| formula | symmetry | system | functional | minimum W-Cu distance [angstrom] | offset Δr(W) from the lattice site [angstrom] |
|---|---|---|---|---|---|
| Cu | Fm3̄m | pair of substitutional Al and W atoms on the Cu sublattice, 108-site supercell, 4.42 Å apart, on lattice sites 4.37 Å apart, sharing 2 host neighbours | r2SCAN | 2.56 | 0.02 |